{"formula": "amorphous indium zinc oxide with an atomic In:Zn ratio of 1:2", "case": "O atom (bonded to 1 In and 3 Zn; 3.09 Å from the defect) at an O vacancy holding one H (charge -1; as H on metal; the missing O was bonded to 4 Zn; nearest metals Zn at 1.6 Å, Zn at 1.6 Å, Zn at 1.8 Å, Zn at 2.1 Å and Zn at 3.3 Å)", "xc": "r2SCAN meta-GGA", "remark": "such values missed their lab check; a learned potential made the glass; it may ionize in a larger cell; metals trap two of the electrons, and in HSE06 such forms are almost never as stable as charge +1", "¹⁷O C_Q [MHz]": 3.59, "asymmetry parameter of the nuclear quadrupole interaction": 0.55}